Simulation summary

Pd$_7$Ca$_6$Li$_{16}$ (Fm$\bar{3}$m, #225) by r2SCAN meta-GGA → density 3.33 g/cm^3, energy above the convex hull of competing phases 30 meV per atom, cohesive energy 2.61 eV atom⁻¹, density of states at the Fermi energy 0.28 per eV per atom
La$_3$Ge$_2$Si (Pnma, #62) by r2SCAN meta-GGA → density 6.13 g/cm^3, energy above the convex hull of competing phases 28 meV per atom, cohesive energy 4.92 eV atom⁻¹, density of states at the Fermi energy 0.73 per eV per atom
Mo$_2$SiSe$_2$S$_4$ (Cmm2, #35) by r2SCAN+rVV10 → density 4.02 g/cm^3, energy above the convex hull of competing phases 44 meV per atom, cohesive energy 4.63 eV atom⁻¹
Co$_2$MgCaNaGe$_2$ (P4/nmm, #129) by DFT (PBEsol) → density 4.17 g/cm^3, energy above the convex hull of competing phases 35 meV per atom, density of states at the Fermi energy 0.49 per eV per atom